DFT results

Compound, Symmetry, Functional, Result
La2Cu7Zn3, "P2/m, no. 10", r²SCAN, mean net atomic charge of La from Bader analysis 1.44 e; mean net atomic charge of Cu from Bader analysis -0.35 e; mean net atomic charge of Zn from Bader analysis -0.15 e
Pd4Cu5As, C2/m, r²SCAN, mean net atomic charge of Pd from Bader analysis -0.26 e; mean net atomic charge of Cu from Bader analysis 0.19 e; mean net atomic charge of As from Bader analysis 0.07 e
V5Co, "Cmmm, no. 65", r²SCAN, mean net atomic charge of V from Bader analysis 0.24 e; mean net atomic charge of Co from Bader analysis -1.18 e
UCl3·6H2O, "P2/c, no. 13", r2SCAN+rVV10, mean net atomic charge of U from Bader analysis 2.32 e; mean net atomic charge of O from Bader analysis -1.25 e; mean net atomic charge of H from Bader analysis 0.62 e; mean net atomic charge of Cl from Bader analysis -0.74 e
LiAgZrSe3, "P21/m, no. 11", r²SCAN, mean net atomic charge of Li from Bader analysis 0.91 e; mean net atomic charge of Ag from Bader analysis 0.21 e; mean net atomic charge of Zr from Bader analysis 2.03 e; mean net atomic charge of Se from Bader analysis -1.05 e
ordered SrZr0.5Ti0.5O3, "I4/m, no. 87", r²SCAN, mean net atomic charge of Sr from Bader analysis 1.62 e; mean net atomic charge of Zr from Bader analysis 2.62 e; mean net atomic charge of Ti from Bader analysis 2.36 e; mean net atomic charge of O from Bader analysis -1.37 e
EuIr2Si2, "I4/mmm, no. 139", r²SCAN, mean net atomic charge of Eu from Bader analysis 1.42 e; mean net atomic charge of Ir from Bader analysis -1.50 e; mean net atomic charge of Si from Bader analysis 0.79 e
Li2CeCoH8, P-3m1, r²SCAN, mean net atomic charge of Li from Bader analysis 0.88 e; mean net atomic charge of Ce from Bader analysis 1.92 e; mean net atomic charge of Co from Bader analysis 0.26 e; mean net atomic charge of H from Bader analysis -0.49 e
La2RhPdP2O2, P-4m2, r²SCAN, mean net atomic charge of La from Bader analysis 2.01 e; mean net atomic charge of Rh from Bader analysis -0.21 e; mean net atomic charge of Pd from Bader analysis -0.20 e; mean net atomic charge of P from Bader analysis -0.46 e; mean net atomic charge of O from Bader analysis -1.35 e
CsPbPSe4, "P21/m, no. 11", r2SCAN+rVV10, mean net atomic charge of Cs from Bader analysis 0.81 e; mean net atomic charge of Pb from Bader analysis 1.04 e; mean net atomic charge of P from Bader analysis 0.55 e; mean net atomic charge of Se from Bader analysis -0.60 e
Sr3Ta2O7, I4/mmm, r²SCAN, mean net atomic charge of Sr from Bader analysis 1.59 e; mean net atomic charge of Ta from Bader analysis 2.59 e; mean net atomic charge of O from Bader analysis -1.42 e
Zr3Ir2PdZnAl2, "Amm2, no. 38", r²SCAN, mean net atomic charge of Zr from Bader analysis 1.67 e; mean net atomic charge of Ir from Bader analysis -2.69 e; mean net atomic charge of Pd from Bader analysis -2.41 e; mean net atomic charge of Zn from Bader analysis -0.12 e; mean net atomic charge of Al from Bader analysis 1.45 e